DFT results

Calculations on Sr$_{3}$Te$_{2}$Se (space group Immm) with hybrid DFT (HSE06) yield a theoretical band gap E$_{g}$ of 2.50 eV.
Calculations on TaW$_{2}$ (space group P-3m1) with DFT (r2SCAN) yield an average Ta Bader charge of 0.64 e and an average W Bader charge of -0.32 e.
Calculations on YZr$_{2}$Ni (space group P4mm) with DFT (r2SCAN) yield a spectral width of the indefinite-permittivity range of 0.00 eV and an absorptive part ε$_{2}$ of the interband dielectric function averaged from 800 to 2500 nm of 47.
Calculations on Ti$_{2}$VMo$_{6}$ (space group C2/m) with DFT (r2SCAN) yield a net magnetization of 0.07 μB/atom.